Calculated properties

Compound  Symmetry  System  Functional  Remark  Result
Cu₆₄O  Amm2, No. 38  -  r2SCAN meta-GGA  -  shear modulus 51 GPa; Young's modulus 138 GPa
SrCdOS  P6₃mc, No. 186  bands: hse06, direction: fastest, kelvin: 300, field: 100, length: 50, height: 1.13  ensemble Monte Carlo (on r2SCAN's valleys corrected by HSE06, with an input set by hand)  with an input chosen by hand, still rising where the simulation ends  maximum drift velocity of electrons 1.60 10⁷ cm/s
K₂GeSe₂  P2₁/m, No. 11  -  r2SCAN+rVV10  -  density 3.40 g/cm³; cohesive energy 3.29 eV/atom; states at Fermi level 0.055 per eV per atom
Mn2Ga2S5  P-3m1  -  Boltzmann equation in r2SCAN+rVV10  without scattering by spins  ratio of the lattice thermal conductivity in r2SCAN with dispersion forces at 300 K in the best direction to that in the worst 6.1; lattice thermal conductivity in its worst direction at 300 K by the Boltzmann equation in r2SCAN 1.14 W/(m K); mean lattice thermal conductivity at 300 K by the Boltzmann equation in r2SCAN 5.03 W/(m K)